Calculated properties

Within optB88-vdW//r²SCAN+rVV10, the reaction [CHO2]* + MoO2Cl2 → Cl* + [CHO2]MoO2Cl* at a full inhibitor layer of HCOOH (bound by HCOOH → CHO2* + ½ H2; 5.6 per nm²) on TiN (100), bare (1.78 nm² cell) (remark: not checked against measurements; from a constrained structure, not a true saddle; the constraint may raise the top) is found to have a transition-state energy (relative to the separated reactants) of 0.26 eV and an activation barrier (from the adsorbed state) of 0.88 eV.
The reaction HfCp(NMe2)3 → C11H22HfN3* + H* (by C-H scission; HfCp(NMe2)3 = (cyclopentadienyl)tris(dimethylamido)hafnium) at a full inhibitor layer of 1,2,4-triazole (bound by triazole → C2H3N3*; 2.7 per nm²) on bare W(110) (1.48 nm² cell) was studied in optB88-vdW//r²SCAN+rVV10 (remark: not checked against measurements), where its transition-state energy (relative to the separated reactants) equals -0.41 eV, its activation barrier (from the adsorbed state) equals 0.96 eV and its shift of the transition-state energy by the inhibitor (inhibited less uninhibited surface, each at its best site) equals 2.11 eV.
Within r²SCAN on r²SCAN+rVV10 geometries, the reaction Si-Si + NH3 → Si-NH2 + H-Si of one molecule with one Si-Si bond in hydrogenated amorphous silicon carbide (SiC:H) with 42% H (modelled as Si40C44H60) (at one 2.39 Å bond picked for a low transition state, with the attacked Si bonded to 2 C and 2 Si, and the leaving Si to 1 H, 2 C and 1 Si at angles of 98°, 116° and 116° to the bond) (remark: barely checked against measurements; the glass is a bond-switching model; probably about 0.2 eV too low, to judge by coupled cluster on molecules) is found to have a transition-state energy (relative to the free gas and the empty glass) of 1.69 eV and an activation barrier (from the molecule's lowest state beside the bond) of 1.47 eV.
Within r²SCAN+rVV10, the reaction [C2H3O2]* + Hf(OiPr)4 → OiPr* + [C2H3O2]Hf(OiPr)3 (Hf(OiPr)4 = tetraisopropoxohafnium) at a full inhibitor layer of acetic acid (bound by AcOH + OH* → C2H3O2* + H2O; 3.4 per nm²), less one molecule per cell, on amorphous SiO₂ with 4.1 OH per 100 Å² of surface (1.45 nm² cell) (remark: not checked against measurements; an unconfirmed saddle; one patch of a glass that a learned potential made; the slab has a lower form) is found to have a transition-state energy (relative to the separated reactants) of -0.90 eV and an activation barrier (from the adsorbed state) of 0.84 eV.
Within rev-vdW-DF2//r²SCAN+rVV10, the reaction [C2H5S]* + Ru(EtCp)2 → EtCp* + [C2H5S]Ru(EtCp) (Ru(EtCp)2 = bis(ethylcyclopentadienyl)ruthenium) at a full inhibitor layer of ethanethiol (bound by EtSH → C2H5S* + ½ H2; 6.1 per nm²), less one molecule per cell, on clean Cu(111) (1.48 nm² cell) (remark: not checked against measurements; a lower path may exist; from a constrained structure, not a true saddle) is found to have a transition-state energy (relative to the separated reactants) of 3.53 eV and an activation barrier (from the adsorbed state) of 4.22 eV.
Within ωB97M-V//r²SCAN+rVV10, the reaction Hf(NMe2)4 → HfC8H24N4(H)* (in which the surface's O-H bond parts, with what it took from the surface in brackets; Hf(NMe2)4 = tetrakis(dimethylamido)hafnium) at a full inhibitor layer of hexamethyldisilazane (bound by SiMe3(NHSiMe3) + H* → SiC3H9* + SiC3H11N; 2.5 per nm²) on amorphous HfO₂ with 6.7 OH per 100 Å² of surface (1.19 nm² cell) (remark: not checked against measurements; one patch of a glass that a learned potential made) is found to have a transition-state energy (relative to the separated reactants) of -0.51 eV, an activation barrier (from the adsorbed state) of 0.40 eV and a shift of the transition-state energy by the inhibitor (inhibited less uninhibited surface, each at its best site) of 2.13 eV.
The reaction N-H* + Hf(MeCp)2Me(OMe) → N-Hf(MeCp)2Me* + MeOH (Hf(MeCp)2Me(OMe) = methoxo(methyl)bis(methylcyclopentadienyl)hafnium) at a full inhibitor layer of acetic acid (bound by AcOH + NH2* → C2H3O2* + NH3; 4.3 per nm²), less one molecule per cell, on amorphous Si₃N₄ with 4.3 NH₂ and 4.3 NH per 100 Å² of surface (1.16 nm² cell) was studied in ωB97M-V//r²SCAN+rVV10 (remark: not checked against measurements; a spectator ligand has slipped on or left its metal; its edge-sharing tetrahedra may be unusually reactive; one patch of a glass that a learned potential made; the slab has a lower form), where its transition-state energy (relative to the separated reactants) equals 1.30 eV, its activation barrier (from the adsorbed state) equals 2.51 eV, its shift of the transition-state energy by the inhibitor (inhibited less uninhibited surface, each at its best site) equals 1.47 eV, its reaction energy (from the separated reactants to the adsorbed products) equals 0.83 eV and its reaction energy (from the separated reactants to the separated products) equals 1.39 eV.
The reaction [C6H17N2Si]* + MoCp2H2 → H* + [C6H17N2Si]MoH(C5H5)2* (MoCp2H2 = bis(cyclopentadienyl)dihydridomolybdenum) at a full inhibitor layer of bis(dimethylamino)dimethylsilane (bound by SiMe2(NMe2)2 → SiC6H17N2* + ½ H2; 2.0 per nm²) on clean Mo(110) (1.54 nm² cell) was studied in r²SCAN+rVV10 (remark: not checked against measurements; a structure isn't fully relaxed; from a constrained structure, not a true saddle; other bonds change too), where its transition-state energy (relative to the separated reactants) equals 2.43 eV and its activation barrier (from the adsorbed state) equals 3.15 eV.
The reaction [CHO2]* + HfCp(NMe2)3 → NMe2* + [CHO2]Hf(C5H5)(NMe2)2* (HfCp(NMe2)3 = (cyclopentadienyl)tris(dimethylamido)hafnium) at a full inhibitor layer of HCOOH (bound by HCOOH → CHO2* + ½ H2; 7.6 per nm²), less one molecule per cell, on clean Ru(0001) (1.57 nm² cell) was studied in r²SCAN+rVV10 (remark: not checked against measurements), where its transition-state energy (relative to the separated reactants) equals 1.29 eV, its activation barrier (from the adsorbed state) equals 2.38 eV and its reaction energy (from the separated reactants to the adsorbed products) equals -0.76 eV.
The reaction O-H* + Ru(tmm)(CO)3 → O-Ru(CO)3(tmm·H)* (Ru(tmm)(CO)3 = tricarbonyl(trimethylenemethane)ruthenium) at a full inhibitor layer of trimethoxy(propyl)silane (bound by Si(nPr)(OMe)3 + H* → SiC5H13O2* + CH4O; 1.6 per nm²), less one molecule per cell, on amorphous Ta₂O₅ with 4.7 OH per 100 Å² of surface (1.27 nm² cell) was studied in r²SCAN+rVV10 (remark: not checked against measurements; one patch of a glass that a learned potential made; the slab has a lower form), where its transition-state energy (relative to the separated reactants) equals 0.42 eV, its activation barrier (from the adsorbed state) equals 1.13 eV, its shift of the transition-state energy by the inhibitor (inhibited less uninhibited surface, each at its best site) equals 0.16 eV and its reaction energy (from the separated reactants to the adsorbed products) equals -0.97 eV.
The ligand transfer F* + TiCl4 → Cl* + TiFCl3, which hands Cl to a top Zn atom (originally bonded to 4 F and 1 O) on (101̄0) surface of fluorinated wurtzite-type ZnO, 11.9 F atoms/nm² (1.34 nm² cell) was studied in ωB97M-V//r²SCAN+rVV10 (remark: r2SCAN+rVV10 missed its lab check on barriers; a higher saddle may lie on the way; a lower path may exist; the barrier may be largely the molecule's release from another site; the saddle covers only part of the step; the surface is metastable, as it has a lower form), where its transition-state energy (relative to the separated reactants) equals -0.69 eV and its reverse barrier (from an intermediate) equals 0.89 eV.
Within r²SCAN on r²SCAN+rVV10 geometries, the reaction Si-O + H2 → Si-H + H-O of one molecule with one Si-O bond in Si₂₇C₁₈O₄₅H₅₄ supercell representing low-k OSG (SiCOH) with 2 terminal methyls per 3 Si (at one 1.64 Å bond picked for a low transition state, with the attacked Si bonded to 3 O and 1 C, and the leaving O to 2 Si at an angle of 127° to the bond) (remark: barely checked against measurements; the glass is a bond-switching model; probably about 0.2 eV too low, to judge by coupled cluster on molecules) is found to have a transition-state energy (relative to the free gas and the empty glass) of 2.51 eV and an activation barrier (from the molecule's lowest state beside the bond) of 2.38 eV.